Formula; Symmetry; Case; Functional; Remark; Result; experimental value
tetragonal cerium nickel phosphide CeNi2P2 (100); I4/mmm, #139; 5.8 Å thick; DFT-PBEsol; -; electron work function 3.76 eV; -
orthorhombic Mg-Y-Pd compound Mg2YPd (001); Cmcm, #63; 12.4 Å thick; DFT-HSE06; -; electronic density of states near the Fermi level (within about 0.2 eV) 0.393 states/eV per atom; -
orthorhombic scandium indium sulfide ScIn2S4; Imma, #74; neutral native Sc interstitial, 28 atoms/cell; r2SCAN+SOC; -; electronic density of states near the Fermi level (within about 0.4 eV) 0.225 states/eV per atom; -
Be2CdZn2Se5; R3m; neutral Cd vacancy, 40-atom cell, from the pure elements; DFT-r2SCAN; doubtful; E_form 2.62 eV; -
tetragonal Mn-Fe-Ni compound MnFe5Ni4 (110); P4mm, #99; 3.4 Å thick; DFT-PBEsol; -; "avg. NN distance r_NN 2.406 Å; slab thickness d between the centres of the outermost atoms 2.095 Å; shortest interatomic contact 2.346 Å"; -
tetragonal Rb2GeCl4Br2; I4/mmm, #139; neutral missing Cl atom, 36 atoms/cell; GAM; doubtful: the moment doesn't fit the electron count, so bands are partly filled on this k-mesh; "net spin magnetic moment per cell 0.750 μB; maximum spin magnetic moment on a single atom 0.181 μB"; -
trigonal Pt-Ag-Bi compound PtAgBi2 (10-10); P-3m1, #164; 11.5 Å thick; r2SCAN+SOC; -; E_surf 0.56 J m-2; -
zinc-blende BeSe; F-43m; I substituting for Se, 1 in 27; DFT-r2SCAN; -; "theoretical largest gap near E_F 3.114 eV; theoretical HOMO-LUMO energy gap ΔE_HL 0.000 eV"; undoped BeSe (adamantine, F-43m): band gap = 4.3 eV (300 K)
HfFe4Ge6; I-42m; -; DFT-r2SCAN; doubtful; m_h* (harmonic average over directions) 1.747 m_e; -
tetragonal Ti-Rh-Pt-Au compound TiRhPtAu; I-4m2, #119; Ga on the Au site, on 1 of 8 sublattice sites; DFT-PBEsol; -; substitution energy -1.45 eV; -
Ti2Pd2Ag; P4/mbm; (100) surface, 7.4 Å film; HISS; -; theoretical energy band gap 0.00 eV; -
RbAu2PSe4; I222; -; r2SCAN+SOC; doubtful: it includes the strain energy of another functional's geometry; enthalpy of formation -0.43 eV per atom; -